First-principles data

We ran r²SCAN on triclinic AgInS5Zn3 in P1, triclinic and found that its occupation n_5p per In atom is 1.5, its occupation n_3p per S atom is 5.1 and its occupied S 3p band centre relative to the VBM is -2.83 eV. When LiPbBiCl6 in P-31c is calculated with r²SCAN+rVV10, the occupation n_3p per Cl atom is 5.5 and the occupied Cl 3p band centre relative to the VBM is -2.13 eV. When CaNi4Sn2 in I4/mcm is calculated with r²SCAN, the occupation n_3d per Ni atom is 9.0, the Ni 3d-band center vs. E_F (occupied states) is -1.72 eV, the occupation n_5s per Sn atom is 1.5, the Sn 5s-band center vs. E_F (occupied states) is -8.23 eV, the occupation n_5p per Sn atom is 3.3 and the Sn 5p-band center vs. E_F (occupied states) is -3.55 eV. We ran r²SCAN+U on tetragonal FeMg30NiO32 in P4/mmm, tetragonal and found that its occupation n_3d per Ni atom is 8.2, its occupied Ni 3d band centre relative to the VBM is -3.98 eV, its occupation n_3d per Fe atom is 6.2, its occupied Fe 3d band centre relative to the VBM is -3.37 eV, its occupation n_2p per O atom is 5.5 and its occupied O 2p band centre relative to the VBM is -3.84 eV. When orthorhombic OSeSrZn in Pnma, orthorhombic is calculated with r²SCAN, the occupation n_3d per Zn atom is 9.9, the occupied Zn 3d band centre relative to the VBM is -5.50 eV, the occupation n_2p per O atom is 5.4, the occupied O 2p band centre relative to the VBM is -2.25 eV, the occupation n_4p per Se atom is 5.3 and the occupied Se 4p band centre relative to the VBM is -1.50 eV. When cubic PaPt5 in F-43m, cubic is calculated with r²SCAN, the occupation n_6d per Pa atom is 3.2, the Pa 6d-band center vs. E_F (occupied states) is -3.45 eV, the occupation n_5f per Pa atom is 1.6, the Pa 5f-band center vs. E_F (occupied states) is -1.66 eV, the occupation n_5d per Pt atom is 8.8 and the Pt 5d-band center vs. E_F (occupied states) is -3.28 eV. We ran r²SCAN+rVV10 on Cs2TaCl4F2 in C2/m and found that its occupation n_2p per F atom is 5.5 and its occupied F 2p band centre relative to the VBM is -6.73 eV. We ran r²SCAN+U on Mn5SnO8 in P1 and found that its occupation n_3d per Mn atom is 5.1, its occupied Mn 3d band centre relative to the VBM is -3.51 eV, its occupation n_5s per Sn atom is 0.7, its occupied Sn 5s band centre relative to the VBM is -8.33 eV, its occupation n_5p per Sn atom is 1.0 and its occupied Sn 5p band centre relative to the VBM is -5.92 eV. When Sc4PtAg3 in P4/mmm is calculated with r²SCAN, the occupation n_3d per Sc atom is 1.8, the Sc 3d-band center vs. E_F (occupied states) is -2.08 eV, the occupation n_5d per Pt atom is 9.0, the Pt 5d-band center vs. E_F (occupied states) is -3.83 eV, the occupation n_4d per Ag atom is 9.7 and the Ag 4d-band center vs. E_F (occupied states) is -5.35 eV. When triclinic C14H14Au2Cl2FeO2 in P-1, triclinic is calculated with r²SCAN+rVV10, the occupation n_3d per Fe atom is 6.7, the occupied Fe 3d band centre relative to the VBM is -0.81 eV, the occupation n_5d per Au atom is 9.5, the occupied Au 5d band centre relative to the VBM is -2.67 eV, the occupation n_1s per H atom is 0.7 and the occupied H 1s band centre relative to the VBM is -6.43 eV. We ran r²SCAN+rVV10 on C24H24MnN6O8S2 in P-1 and found that its occupation n_2p per C atom is 2.8, its occupied C 2p band centre relative to the VBM is -5.58 eV, its occupation n_2p per O atom is 4.9, its occupied O 2p band centre relative to the VBM is -5.11 eV, its occupation n_3p per S atom is 1.3 and its occupied S 3p band centre relative to the VBM is -8.08 eV. When Ca3BiP in R-3c is calculated with r²SCAN+rVV10, the occupation n_6s per Bi atom is 1.8, the occupied Bi 6s band centre relative to the VBM is -9.92 eV, the occupation n_6p per Bi atom is 4.9, the occupied Bi 6p band centre relative to the VBM is -1.30 eV, the occupation n_3p per P atom is 5.0 and the occupied P 3p band centre relative to the VBM is -1.98 eV. We ran r²SCAN on tetragonal AuGaPd2 in P4/mmm, tetragonal and found that its occupation n_4d per Pd atom is 9.3, its Pd 4d-band center vs. E_F (occupied states) is -3.24 eV, its occupation n_5d per Au atom is 9.8, its Au 5d-band center vs. E_F (occupied states) is -4.07 eV, its occupation n_4s per Ga atom is 1.0 and its Ga 4s-band center vs. E_F (occupied states) is -7.75 eV. When K8Rh3O8 in C2/m is calculated with r²SCAN, the occupation n_3p per K atom is 6.0, the K 3p-band center vs. E_F (occupied states) is -13.81 eV, the occupation n_4d per Rh atom is 7.4, the Rh 4d-band center vs. E_F (occupied states) is -2.81 eV, the occupation n_2p per O atom is 5.0 and the O 2p-band center vs. E_F (occupied states) is -3.59 eV. When hexagonal As2NiZr2 in P63/mmc, hexagonal is calculated with r²SCAN, the occupation n_4d per Zr atom is 3.2, the Zr 4d-band center vs. E_F (occupied states) is -3.12 eV, the occupation n_3d per Ni atom is 8.9, the Ni 3d-band center vs. E_F (occupied states) is -2.48 eV, the occupation n_4s per As atom is 1.5 and the As 4s-band center vs. E_F (occupied states) is -12.37 eV. When hexagonal F6GdK2 in P-62m, hexagonal is calculated with r²SCAN, the occupation n_3p per K atom is 6.0, the occupied K 3p band centre relative to the VBM is -9.20 eV, the occupation n_5d per Gd atom is 0.9, the occupied Gd 5d band centre relative to the VBM is -2.09 eV, the occupation n_4f per Gd atom is 7.0 and the occupied Gd 4f band centre relative to the VBM is -0.53 eV. We ran r²SCAN on tetragonal Au4BaLa in I-4m2, tetragonal and found that its occupation n_5p per Ba atom is 6.0, its Ba 5p-band center vs. E_F (occupied states) is -13.68 eV, its occupation n_5d per La atom is 2.0, its La 5d-band center vs. E_F (occupied states) is -2.71 eV, its occupation n_4f per La atom is 0.2 and its La 4f-band center vs. E_F (occupied states) is -2.36 eV. When tetragonal Ga2Gd3 in I4/mcm, tetragonal is calculated with r²SCAN, the occupation n_4p per Ga atom is 2.4 and the Ga 4p-band center vs. E_F (occupied states) is -1.31 eV. When TiAt2O7 in Cmcm is calculated with r²SCAN, the occupation n_3d per Ti atom is 1.9, the occupied Ti 3d band centre relative to the VBM is -3.49 eV, the occupation n_6p per At atom is 1.9, the occupied At 6p band centre relative to the VBM is -5.35 eV, the occupation n_2p per O atom is 4.9 and the occupied O 2p band centre relative to the VBM is -2.48 eV. When orthorhombic Au2Ca3Zn in Pnma, orthorhombic is calculated with r²SCAN, the occupation n_5d per Au atom is 9.8, the Au 5d-band center vs. E_F (occupied states) is -4.83 eV, the occupation n_3d per Zn atom is 10 and the Zn 3d-band center vs. E_F (occupied states) is -7.73 eV. We ran r²SCAN+rVV10 on tetragonal AuTe4Y5 in I4/m, tetragonal and found that its occupation n_5p per Te atom is 4.6 and its Te 5p-band center vs. E_F (occupied states) is -4.18 eV. We ran r²SCAN on tetragonal Ge2NY4 in I4/mmm, tetragonal and found that its occupation n_2p per N atom is 4.1 and its N 2p-band center vs. E_F (occupied states) is -4.17 eV. We ran r²SCAN+rVV10 on trigonal AcBr6CaK in P-31c, trigonal and found that its occupation n_3p per K atom is 6.0, its occupied K 3p band centre relative to the VBM is -11.55 eV, its occupation n_6d per Ac atom is 1.6, its occupation n_5f per Ac atom is 0.4, its occupied Ac 5f band centre relative to the VBM is -0.74 eV and its occupation n_4p per Br atom is 5.5. When triclinic CO7SiYb2 in P-1, triclinic is calculated with r²SCAN, the occupation n_5d per Yb atom is 1.1, the occupied Yb 5d band centre relative to the VBM is -3.69 eV, the occupation n_4f per Yb atom is 13, the occupied Yb 4f band centre relative to the VBM is -1.55 eV, the occupation n_3p per Si atom is 0.9 and the occupied Si 3p band centre relative to the VBM is -4.32 eV.